crystal, symmetry, system, method, result
cubic LiScPtSi, F-43m, -, WC, lowest optical phonon at the zone centre (negative if imaginary) 186.2 cm⁻¹
orthorhombic indium orthotantalate, Cmmm, on the lattice of GaTaO4, DFT (PBEsol), lowest optical phonon at the zone centre (negative if imaginary) -142.7 cm⁻¹
tetragonal MoNi, P4/nmm, on the lattice of TaNi, HISS, lowest optical phonon at the zone centre (negative if imaginary) -244.7 cm⁻¹
trigonal ZrCo2P2, P-3m1, at 3 GPa, MACE-MPA-0 (machine-learned potential), lowest optical phonon at the zone centre (negative if imaginary) 155.4 cm⁻¹
hexagonal Ti4CuGaN2, P-6m2, -, DFT (PBEsol), lowest optical phonon at the zone centre (negative if imaginary) 76.27 cm⁻¹; resistivity from phonons at 300 K (in the basal plane) 43.50 μΩ cm; resistivity from phonons at 300 K (along c) 72.17 μΩ cm; electron-phonon coupling constant λ 0.549; electrons' mean free path at 300 K 3.674 nm
monoclinic CsKAg2ZrS4, P2, "+2.4% biaxial strain in the (010) plane, other dimensions held", DFT (PBEsol), lowest optical phonon at the zone centre (negative if imaginary) 15.78 cm⁻¹; mean electronic relative permittivity 4.726; long-wavelength refractive index (mean over directions) 2.174
orthorhombic GaAl4PAs4, Imm2, -, GFN1-xTB (tight binding), lowest optical phonon at the zone centre (negative if imaginary) 56.92 cm⁻¹
AuCu I, -, +2% uniaxial strain along [110], PET-OMat-S (machine-learned potential), lowest optical phonon at the zone centre (negative if imaginary) 150.0 cm⁻¹